Computed values

The (001) surface of Fe2Pt2Pd5 (C2/m) (7.8 Å film) was studied in HISS, where its DOS near E<sub>F</sub> (about ±0.2 eV) equals 0.246 states/eV per atom, its spin polarisation in the vicinity of the Fermi level equals -20.58 % and its maximum site-projected spin moment equals 3.618 μB.

Within r²SCAN, the (110) facet of Sc<sub>2</sub>RhPd (P4/mmm) (t<sub>film</sub> = 9.0 Å) is found to have a DOS near E<sub>F</sub> (about ±0.2 eV) of 0.658 states/eV per atom.

A (110)-cut slab of ScPtGaAl (thickness ≈ 12 Å, indices referred to the ordered cell, Lu substituted for the outermost Sc) was studied in HSE06, where its DOS near E<sub>F</sub> (about ±0.2 eV) equals 0.370 states/eV per atom.

Within HSE06, the (010) facet of Sr<sub>2</sub>AgGa (Amm2) (t<sub>film</sub> = 4.5 Å) (remark: doubtful) is found to have a DOS near E<sub>F</sub> (about ±0.2 eV) of 0.499 states/eV per atom.

The (10-10) facet of FeNi<sub>2</sub> (P-62m) (t<sub>film</sub> = 17.6 Å) was studied in PBEsol, where its DOS near E<sub>F</sub> (about ±0.2 eV) equals 0.974 states/eV per atom, its spin polarisation in the vicinity of the Fermi level equals -61.26 % and its maximum site-projected spin moment equals 2.851 μB.

The (11-20) facet of Mo<sub>4</sub>GaGeC<sub>2</sub> (P-6m2) (t<sub>film</sub> = 4.6 Å) was studied in HISS, where its DOS near E<sub>F</sub> (about ±0.2 eV) equals 0.318 states/eV per atom.

Within MS-PBEl, La<sub>2</sub>InGa (P4/mmm) is found to have a DOS near E<sub>F</sub> (about ±0.2 eV) of 0.574 states/eV per atom and a mean magnitude of the group velocity on the Fermi surface of 3.578 10⁵ m/s.

Within HSE06, the (101) surface of Rh2Pt (I4/mmm) (10.5 Å film) is found to have a DOS near E<sub>F</sub> (about ±0.2 eV) of 0.945 states/eV per atom.

Within HISS, the (110) facet of La<sub>4</sub>As<sub>2</sub>TeS (Imma) (t<sub>film</sub> = 12.2 Å) is found to have a DOS near E<sub>F</sub> (about ±0.2 eV) of 0.294 states/eV per atom.

The (0001) surface of Ta2W5 (R-3m) (19.3 Å film) was studied in r²SCAN, where its DOS near E<sub>F</sub> (about ±0.2 eV) equals 0.579 states/eV per atom.

The (100) surface of Np2Ni2In (P4/mbm) (7.0 Å film) was studied in PBEsol (remark: not the ground state), where its DOS near E<sub>F</sub> (about ±0.2 eV) equals 3.017 states/eV per atom, its spin polarisation in the vicinity of the Fermi level equals 77.84 % and its maximum site-projected spin moment equals 3.513 μB.

Within r²SCAN, the (10-10) surface of ScRhAs (P-62m) (5.7 Å film) is found to have a DOS near E<sub>F</sub> (about ±0.2 eV) of 0.545 states/eV per atom.

Within r²SCAN, the (110) facet of HfMnIr<sub>2</sub> (Fm-3m) (t<sub>film</sub> = 4.4 Å) is found to have a DOS near E<sub>F</sub> (about ±0.2 eV) of 0.556 states/eV per atom, a spin polarisation in the vicinity of the Fermi level of 24.04 % and a maximum site-projected spin moment of 4.213 μB.

Within r²SCAN, the (10-10) facet of Hf<sub>5</sub>In (P-62m) (t<sub>film</sub> = 9.4 Å) is found to have a DOS near E<sub>F</sub> (about ±0.2 eV) of 1.080 states/eV per atom.

Within PBEsol, the (101) surface of V3Mo2Ru (P4/mmm) (11.4 Å film) is found to have a DOS near E<sub>F</sub> (about ±0.2 eV) of 0.813 states/eV per atom.

The (100) surface of NbNiAl2 (I-4m2) (7.5 Å film) was studied in r²SCAN, where its DOS near E<sub>F</sub> (about ±0.2 eV) equals 0.825 states/eV per atom.